DFT results

| formula | case | theory | remark | result |
|---|---|---|---|---|
| amorphous mixed oxide of indium, gallium and zinc in the atomic proportions 4:2:3 | Zn atom (bonded to 4 O; 2.98 Å from the defect) at interstitial H (charge -1; as H on metal; nearest metals In at 1.8 Å, Ga at 2.3 Å, Ga at 2.7 Å, Zn at 2.8 Å and Zn at 3.0 Å) | LAK on r²SCAN geometries | such values missed their lab check; a learned potential made the glass; usually not the lowest form at this charge | quadrupole coupling C_Q of ⁶⁷Zn 28.4 MHz |
| InGaZnO₄ with an amorphous structure | Zn atom (bonded to 4 O; 2.63 Å from the defect) at an O vacancy holding two H (charge +2; as one H on metal and a hydroxyl; the missing O was bonded to 1 In, 1 Ga and 1 Zn; nearest metals Ga at 1.8 Å, In at 2.4 Å, Zn at 2.5 Å, Zn at 3.0 Å and Ga at 3.6 Å) | HSE06 on r²SCAN geometries | such values missed their lab check; a learned potential made the glass; the sign means little, as η is near 1 | quadrupole coupling C_Q of ⁶⁷Zn -12.4 MHz |
| amorphous mixed oxide of indium, gallium and zinc in the atomic proportions 5:1:6 | Zn atom (bonded to 4 O; 3.81 Å from the defect) at an O vacancy (charge 0; the missing O was bonded to 2 In and 2 Zn; nearest metals Zn at 2.1 Å, In at 2.3 Å, Zn at 2.3 Å, In at 2.5 Å and Zn at 2.9 Å) | LAK on r²SCAN geometries | such values missed their lab check; a learned potential made the glass; it may ionize in a larger cell | quadrupole coupling C_Q of ⁶⁷Zn -11.3 MHz |
| amorphous Ga-Zn oxide (Ga:Zn = 5:1) | Zn atom (bonded to 5 O; 2.54 Å from the defect) at interstitial H (charge +1; as a hydroxyl; nearest metals Ga at 2.5 Å, Ga at 2.5 Å, Zn at 2.5 Å, Zn at 2.5 Å and Ga at 2.6 Å) | r2SCAN | such values missed their lab check; a learned potential made the glass; includes a lasting rearrangement of the glass | quadrupole coupling C_Q of ⁶⁷Zn 18.9 MHz; field-gradient asymmetry η 0.34 |